Computed values

Compound & Case & Method & Remark & Built-in voltage (top electron barrier minus bottom, at zero displacement field) [V] \\
\hline
ferroelectric orthorhombic (Pca2_1) Hf$_{0.5}$Zr$_{0.5}$O$_2$(001) sandwiched between short-circuited Si-terminated CoSi$_2$(001) electrodes & 8 cation planes thick, ordered alloy, fluorite-type CoSi2 strained to fit the film, abrupt single-domain model, polarization counted from cubic fluorite, with 1/2 O removed for each outermost cation at its top interface & LDA on r2SCAN+rVV10 geometries & not checked against measurements; the electrode is strained by up to 5.1%; such voltages were far off in lab checks, mostly with the wrong sign & 0.01 \\
a shorted capacitor of polar (Pca21) HfO2 (111) between Ru(0001) electrodes & 6 cation planes thick, hcp Ru strained to fit the film, abrupt single-domain model, polarization counted from cubic fluorite, with 1/2 O removed for each outermost cation at its top interface & RPBE on r2SCAN+rVV10 geometries & not checked against measurements; such voltages were far off in lab checks, mostly with the wrong sign & -0.24 \\